DFT results

HSE06 predicts that the (100) surface of BaAg2GaGe (P4/nmm) (6.8 Å film) has a work function of 3.3 eV.
LDA gives the (110) surface of tetragonal IrRhNi2Al4 (P4/mmm) (slab thickness = 10.4 Å) a work function of 4.9 eV.
PBEsol gives the (100) surface of orthorhombic Ti2Mo3Si3 (Ibam) (slab thickness = 9.6 Å) a work function of 4.0 eV.
PBEsol+SOC predicts that the (11-20) surface of trigonal LiCeCu2P2 (P-3m1) (slab thickness = 4.0 Å) has a work function of 3.2 eV.
PBEsol gives the (110) surface of monoclinic Pb6S5 (C2/m) (slab thickness = 5.9 Å) a work function of 3.2 eV.
PBEsol gives the (010) surface of SrAgBi (Pnma) (9.9 Å film) a work function of 3.5 eV.
mBEEF predicts that the (11-20) surface of rhombohedral BaMgPdAl (R3m) (slab thickness = 6.7 Å) has a work function of 3.0 eV.
rev-vdW-DF2 predicts that the (100) surface of orthorhombic LaPtGa2Al (Imm2) (slab thickness = 8.5 Å) has a work function of 4.0 eV.
PBEsol gives the (110) surface of InGaAsSb (P4mm) (13.4 Å film) a work function of 4.4 eV.
rev-vdW-DF2 gives the (101) surface of tetragonal Hf3Si2 (P4/mbm) (slab thickness = 6.4 Å) a work function of 3.9 eV.
rev-vdW-DF2 predicts that a two-dimensional (2D) nanosheet of Zr2NbSe6 has a work function of 5.2 eV.
HSE06 predicts that the (010) surface of Ba4Ag2N (P21/m) (3.8 Å film) (remark: doubtful: the cells may differ in a second way, such as a distortion that only some of them made, so their differences needn't come from the stated change) has a work function of 2.3 eV.